Computed values

CHOH on Si-terminated tetragonal MoSi2(112) was studied in rev-vdW-DF2 (remark: the surface itself rearranges), where its minimum bond length from adsorbed-species carbon to surface silicon equals 1.94 Å, its intramolecular C–H bond length of the adsorbed species equals 1.10 Å, its intramolecular C–O bond length of the adsorbed species equals 1.39 Å and its intramolecular O–H bond length of the adsorbed species equals 0.98 Å.
Within rev-vdW-DF2, HCHO on the Si-terminated C49-TiSi2(021) surface (a < c < b) (remark: the surface itself rearranges) is found to have a minimum bond length from adsorbed-species carbon to surface silicon of 1.93 Å, a minimum bond length from adsorbed-species oxygen to surface titanium of 2.11 Å, an intramolecular C–H bond length of the adsorbed species of 1.10 Å and an intramolecular C–O bond length of the adsorbed species of 1.44 Å.
Within rev-vdW-DF2, CH3CCHCCH2 on Ni/Si-terminated NiSi(111) is found to have a minimum bond length from adsorbed-species carbon to surface silicon of 1.88 Å, a minimum bond length from adsorbed-species carbon to surface nickel of 2.11 Å and a longest intra-adsorbate C-C bond length of 1.53 Å.
C2H4 on bare CoSi2(111) terminated by a Si-Co-Si trilayer (intact molecule, surface coverage 0.91 nm^-2) was studied in vdW-DF2 (remark: distant slab atoms move, so it may depend on the cell's size), where its min. d(C–Si), adsorbate C to surface Si equals 1.97 Å.
adsorbed CHCHCHCCH on Si-terminated NiSi2(111) was studied in rev-vdW-DF2, where its minimum bond length from adsorbed-species carbon to surface silicon equals 1.87 Å, its minimum bond length from adsorbed-species carbon to surface nickel equals 2.13 Å, its intramolecular C–H bond length of the adsorbed species equals 1.10 Å and its longest intra-adsorbate C-C bond length equals 1.45 Å.
Within rev-vdW-DF2, adsorbed CH2NCH on Si-terminated TaSi2(10-12) (remark: the surface itself rearranges) is found to have a minimum bond length from adsorbed-species carbon to surface silicon of 1.88 Å, a minimum bond length from adsorbed-species carbon to surface tantalum of 2.31 Å, a minimum bond length from adsorbed-species nitrogen to surface tantalum of 2.23 Å, a longest C-H bond length in the adsorbate of 1.11 Å and a longest C-N bond length in the adsorbate of 1.49 Å.